Crystal & Symmetry & System & Theory & Remark & Result & lab value \\
\hline
B1 ZrC & - & - & rSCAN & - & DOS near EF (about ±0.2 eV) 0.133 states/eV per atom & - \\
Al1 Mn1 & P4/mmm & - & r2SCAN+rVV10 & not the ground state; doubtful: it relaxed to a cell whose proportions differ from the given one's by over 8% & DOS near EF (about ±0.4 eV) 0.945 states/eV per atom; max. atomic spin moment ms 3.291 μB & Al1 Mn1 (τ, P4/mmm): ordered moment = 1.94 μB (for Mn) \\
PbSi6C7 & R3m & - & MACE-MPA-0 (machine-learned potential) & - & formation energy 0.05 eV per atom & - \\
Br1 O2 Ta1 & P4/mmm & - & DFT (PBEsol) & - & computed direct band gap 1.927 eV & - \\
VW2GeSi5 & I4mm & - & r2SCAN meta-GGA & - & DOS near EF (about ±0.2 eV) 0.251 states/eV per atom & - \\
hexagonal close-packed Tl & - & - & DFT (PBEsol) & doubtful: the k-mesh, or the interpolation on it, may be too coarse & wavenumber of the lowest-lying optical phonon at the Brillouin zone centre (negative if imaginary) 31.65 1/cm & - \\
Ge4 Si3 Zr1 & P3m1 & - & PET-OMAD-S (machine-learned potential) & without LO-TO splitting & ω_max(Γ) 380 1/cm & - \\
Ca1 Cd4 Sb4 Zr1 & P2/m & -1.5% biaxial strain in (001), no Poisson relaxation & DFT (PBEsol) & - & elastic strain energy 5.529 meV/atom; average in-plane stress (tensile positive) -2.106 GPa & - \\